According to DFT (r2SCAN), LaNi3Pt2 [Cmmm] has a density of states at the Fermi level of 0.64 per eV per atom. At the DFT (r2SCAN) level, ScMgZn2 [#194] shows a density of states at the Fermi level of 0.34 per eV per atom. According to DFT (r2SCAN), YMgPt2 [#123] has a density of states at the Fermi level of 0.37 per eV per atom. At the DFT (r2SCAN) level, ordered Hf0.5Zr0.5Co [#123] shows a density of states at the Fermi level of 0.47 per eV per atom. At the r2SCAN+rVV10 level, La2YMgTe5 [Cmc21] shows a density of states at the Fermi level of 0.32 per eV per atom. At the DFT (r2SCAN) level, MgPtAu4 [#15] shows a density of states at the Fermi level of 0.34 per eV per atom. According to DFT (r2SCAN), Ti3AgZn4 [Pmmm] has a density of states at the Fermi level of 0.57 per eV per atom. At the r2SCAN+rVV10 level, Ta5S8 [#12] shows a density of states at the Fermi level of 0.19 per eV per atom. At the DFT (r2SCAN) level, VPd8In2 [#12] shows a density of states at the Fermi level of 0.48 per eV per atom. At the DFT (r2SCAN) level, MnPd12Ag3 [#123] shows a density of states at the Fermi level of 0.90 per eV per atom. At the DFT (r2SCAN) level, ordered Zr0.5Ti2.5Zn2 [#123] shows a density of states at the Fermi level of 0.53 per eV per atom. According to DFT (r2SCAN), Ca2YGa4 [#71] has a density of states at the Fermi level of 0.41 per eV per atom.